compound; symmetry; theory; remark; calculated bandgap [eV]
C7H12O6; P21; HSE06 hybrid DFT; -; 6.03
Nd₃AgSiS₇; P6₃, No. 173; HSE06 hybrid DFT; 4f levels left out; 2.61
TlLa₅Te₄; I4/m, No. 87; r²SCAN+rVV10; -; 0.00
Ba₂FeTiO₆; P3m1, No. 156; r²SCAN+U; -; 0.00
Tl₂MoI₆; R3̄, No. 148; HSE06 hybrid DFT; -; 0.00
LiY₃S₄; Pm3̄m, No. 221; r2SCAN meta-GGA; -; 0.00
La4SnSi; P-1; r2SCAN meta-GGA; -; 0.00
C10H10N2; Fdd2; HSE06 hybrid DFT; -; 3.98
PbAl4O7; Pmn21; r2SCAN meta-GGA; -; 4.22
CaZn2BiSb; P3m1; HSE06 hybrid DFT; -; 0.00
C10H16N10OS2; P-1; HSE06 hybrid DFT; -; 3.15
Ba8In6O17; C2/m; HSE06 hybrid DFT; -; 1.67
CuMnNpS₄; Imma, No. 74; HSE06 hybrid DFT; -; 0.00
LiCl·2H₂O; P2₁/c, No. 14; HSE06 hybrid DFT; -; 6.80
Ni₂InTe; Pbcm, No. 57; r2SCAN meta-GGA; -; 0.00
Gd₂Cu(SO₄)₂(TeO₃)₂; P1̄, No. 2; HSE06 hybrid DFT; -; 4.37
MnSbO₄; Cmmm, No. 65; HSE06 hybrid DFT; -; 3.42
Ba₂MgP₂; Cmc2₁, No. 36; HSE06 hybrid DFT; -; 1.56
Fe12O13; P1; HSE06 hybrid DFT; -; 1.87
Rb2MoO4; C2/m; GW (G₀W₀@r²SCAN); -; 7.36
K2CoPt2O6; C2/m; r²SCAN+U; -; 2.12
Sr₄Pb₃SnTe₈; R3̄m, No. 166; r²SCAN+rVV10; -; 1.74
RbAgScBr₅; C2/c, No. 15; HSE06 hybrid DFT; -; 3.50
CsCaBiO₃; P2₁/m, No. 11; HSE06 hybrid DFT; -; 3.45